Calculated properties

Within r2SCAN with spin–orbit coupling, hole carriers in Cu₂SnTe₃ (#44) (remark: The undoped crystal's own electrons and holes change the coefficient by 10 μV/K or more up to 10²⁰ per cm³ at 300 K, up to 10²⁰ at 600 K and up to 10²¹ at 900 K, and the second set's often at heavier doping and lower temperature too. Those values, of which some even have their sign reversed, hang on the overlap, and on giving electrons and holes the same relaxation time. r2SCAN can close a real gap. HSE06 gives these bands no gap) is found to have a thermoelectric power (TEP) at 900 K with doping of 1e+18 per cubic centimetre of -15 μV K⁻¹, a thermoelectric power (TEP) at 900 K with doping of 1e+19 per cubic centimetre of -12 μV K⁻¹, a thermoelectric power (TEP) at 900 K with doping of 1e+20 per cubic centimetre of 8 μV K⁻¹ and a thermoelectric power (TEP) at 900 K with doping of 1e+21 per cubic centimetre of 78 μV K⁻¹.
Hole carriers in ScCuSi (#189) was studied in HSE06 with spin–orbit coupling, where its thermoelectric power (TEP) at 900 K with doping of 1e+18 per cubic centimetre equals -14 μV K⁻¹, its thermoelectric power (TEP) at 900 K with doping of 1e+19 per cubic centimetre equals -14 μV K⁻¹, its thermoelectric power (TEP) at 900 K with doping of 1e+20 per cubic centimetre equals -14 μV K⁻¹ and its thermoelectric power (TEP) at 900 K with doping of 1e+21 per cubic centimetre equals 4 μV K⁻¹.
Within HSE06 with spin–orbit coupling, holes in CdBe2Se3 (Fdd2) is found to have a thermoelectric power (TEP) at 900 K with doping of 1e+18 per cubic centimetre of 658 μV K⁻¹, a thermoelectric power (TEP) at 900 K with doping of 1e+19 per cubic centimetre of 460 μV K⁻¹, a thermoelectric power (TEP) at 900 K with doping of 1e+20 per cubic centimetre of 269 μV K⁻¹ and a thermoelectric power (TEP) at 900 K with doping of 1e+21 per cubic centimetre of 107 μV K⁻¹.
N-type carriers in SrScO(AsO₄) (#15) was studied in r2SCAN with spin–orbit coupling, where its thermoelectric power (TEP) at 900 K with doping of 1e+18 per cubic centimetre equals -554 μV K⁻¹, its thermoelectric power (TEP) at 900 K with doping of 1e+19 per cubic centimetre equals -357 μV K⁻¹ and its thermoelectric power (TEP) at 900 K with doping of 1e+20 per cubic centimetre equals -173 μV K⁻¹.
Hole carriers in LiNiH₃ (#221) was studied in HSE06 with spin–orbit coupling, where its thermoelectric power (TEP) at 900 K with doping of 1e+18 per cubic centimetre equals -4 μV K⁻¹, its thermoelectric power (TEP) at 900 K with doping of 1e+19 per cubic centimetre equals -4 μV K⁻¹, its thermoelectric power (TEP) at 900 K with doping of 1e+20 per cubic centimetre equals -4 μV K⁻¹ and its thermoelectric power (TEP) at 900 K with doping of 1e+21 per cubic centimetre equals -4 μV K⁻¹.
N-type carriers in InOBr (#59) was studied in HSE06 with spin–orbit coupling, where its thermoelectric power (TEP) at 900 K with doping of 1e+18 per cubic centimetre equals -476 μV K⁻¹, its thermoelectric power (TEP) at 900 K with doping of 1e+19 per cubic centimetre equals -282 μV K⁻¹ and its thermoelectric power (TEP) at 900 K with doping of 1e+20 per cubic centimetre equals -114 μV K⁻¹.
Hole carriers in rocksalt CsI was studied in HSE06 with spin–orbit coupling, where its thermoelectric power (TEP) at 900 K with doping of 1e+18 per cubic centimetre equals 811 μV K⁻¹, its thermoelectric power (TEP) at 900 K with doping of 1e+19 per cubic centimetre equals 612 μV K⁻¹, its thermoelectric power (TEP) at 900 K with doping of 1e+20 per cubic centimetre equals 414 μV K⁻¹ and its thermoelectric power (TEP) at 900 K with doping of 1e+21 per cubic centimetre equals 218 μV K⁻¹.
Hole carriers in fluorite ThO₂ was studied in r2SCAN with spin–orbit coupling, where its thermoelectric power (TEP) at 900 K with doping of 1e+18 per cubic centimetre equals 892 μV K⁻¹, its thermoelectric power (TEP) at 900 K with doping of 1e+19 per cubic centimetre equals 694 μV K⁻¹, its thermoelectric power (TEP) at 900 K with doping of 1e+20 per cubic centimetre equals 495 μV K⁻¹ and its thermoelectric power (TEP) at 900 K with doping of 1e+21 per cubic centimetre equals 298 μV K⁻¹.
Hole carriers in Ba₂MgS₃ (#62) was studied in r2SCAN with spin–orbit coupling, where its thermoelectric power (TEP) at 900 K with doping of 1e+18 per cubic centimetre equals 730 μV K⁻¹, its thermoelectric power (TEP) at 900 K with doping of 1e+19 per cubic centimetre equals 532 μV K⁻¹, its thermoelectric power (TEP) at 900 K with doping of 1e+20 per cubic centimetre equals 336 μV K⁻¹ and its thermoelectric power (TEP) at 900 K with doping of 1e+21 per cubic centimetre equals 157 μV K⁻¹.
Within HSE06 with spin–orbit coupling, hole carriers in SrCa(CO₃)₂ (#26) is found to have a thermoelectric power (TEP) at 900 K with doping of 1e+18 per cubic centimetre of 824 μV K⁻¹, a thermoelectric power (TEP) at 900 K with doping of 1e+19 per cubic centimetre of 626 μV K⁻¹, a thermoelectric power (TEP) at 900 K with doping of 1e+20 per cubic centimetre of 427 μV K⁻¹ and a thermoelectric power (TEP) at 900 K with doping of 1e+21 per cubic centimetre of 228 μV K⁻¹.
N-type carriers in NH₄BPO₄F (#198) was studied in r2SCAN with spin–orbit coupling, where its thermoelectric power (TEP) at 900 K with doping of 1e+18 per cubic centimetre equals -563 μV K⁻¹, its thermoelectric power (TEP) at 900 K with doping of 1e+19 per cubic centimetre equals -366 μV K⁻¹ and its thermoelectric power (TEP) at 900 K with doping of 1e+20 per cubic centimetre equals -180 μV K⁻¹.
Electrons in CaScO(AsO4) (C2/c) was studied in HSE06 with spin–orbit coupling, where its thermoelectric power (TEP) at 900 K with doping of 1e+18 per cubic centimetre equals -546 μV K⁻¹, its thermoelectric power (TEP) at 900 K with doping of 1e+19 per cubic centimetre equals -350 μV K⁻¹ and its thermoelectric power (TEP) at 900 K with doping of 1e+20 per cubic centimetre equals -166 μV K⁻¹.